Simulation summary

Compound	Case	Theory	Remark	Segregation energy from substitutional solution in bulk ruthenium (negative when the solute is bound) [eV]
Zr solute at the (11-21)[1-100] symmetrical tilt grain boundary in hcp Ru	substituting on the most open Ru site, one solute atom per 0.84 nm²	r2SCAN	this method missed its lab check	-0.54